{"compound": "BeCuGaSe3", "space_group": "Cm", "method": "r2SCAN+SOC", "effective mass of electrons [m_e]": 0.16}
{"compound": "Ba2CaMgZn2Se6", "space_group": "C2/m", "method": "r2SCAN meta-GGA", "effective mass of electrons [m_e]": 0.42}
{"compound": "Rb3SbSe4", "space_group": "I-43m", "method": "r2SCAN meta-GGA", "remark": "doubtful", "effective mass of electrons [m_e]": 0.79}
{"compound": "RbInO2", "space_group": "R-3m", "method": "PBEsol+D3", "effective mass of electrons [m_e]": 0.27}
{"compound": "YSc3In2N6", "space_group": "P3m1", "method": "r2SCAN+D3(BJ)-ATM+SOC", "effective mass of electrons [m_e]": 0.40}
{"compound": "Sr6Al4AsP7", "space_group": "P1", "method": "DFT-LDA", "effective mass of electrons [m_e]": 0.74}
{"compound": "Ga2Sc3N5", "space_group": "R3m", "method": "DFT (PBEsol)", "effective mass of electrons [m_e]": 0.25}
{"compound": "HgCPN", "space_group": "P21/m", "method": "rVV10", "effective mass of electrons [m_e]": 0.95}